DFT results

r²SCAN ΔSCF on r²SCAN+rVV10 geometries gives a surface Ga atom (bonded to 5 O; 4.4 Å below the adsorbate-free surface's top heavy atom) beside intact adsorbed Pt(MeCp)Me3 on amorphous InGaZnO<sub>4</sub> bearing 6.9 OH groups per square nanometer (adsorption density 0.86 nm⁻²) (remark: its lab check passed, but had no case like this; one small patch, and a learned potential made the glass; the surface is metastable, as it has a lower form; partly dissociated, with a bond stretched by over 18%; its calibration, in a metal, may not carry over; a bond of the surface opens) a BE(Ga 2p3/2) relative to E<sub>vac</sub> of the surface prior to adsorption (single-line experimental calibration) of 1122.02 eV.
HSE06 ΔSCF on r²SCAN+rVV10 geometries predicts that a surface Ga atom (bonded to 3 N, and to Cl of the adsorbate; 0.1 Å below the adsorbate-free surface's top heavy atom; Ga-N 1.84 to 1.95 Å, Ga-adsorbate Cl 2.34 Å; one of 2 alike) beside intact adsorbed TaCl5 on bare GaN(10-10) (coverage 1.01 per nm²) (remark: its lab check passed, but had no case like this; partly dissociated, with a bond stretched by over 18%; its calibration, in a metal, may not carry over) has a BE(Ga 2p3/2) relative to E<sub>vac</sub> of the surface prior to adsorption (single-line experimental calibration) of 1121.82 eV.
r²SCAN ΔSCF on r²SCAN+rVV10 geometries predicts that a surface Ga atom (bonded to 3 O, and to Cl of the adsorbate; 0.1 Å below the adsorbate-free surface's top heavy atom; one of 4 alike) beside reacted Si2Cl6 (split into Cl4Si2 (on O) and 2 × Cl (on Ga)) on bare (010) face of beta-Ga<sub>2</sub>O<sub>3</sub> (adsorption density 0.73 nm⁻²) (remark: its lab check passed, but had no case like this; the surface is metastable, as it has a lower form; its calibration, in a metal, may not carry over; other products may be lower) has a BE(Ga 2p3/2) relative to E<sub>vac</sub> of the surface prior to adsorption (single-line experimental calibration) of 1123.43 eV.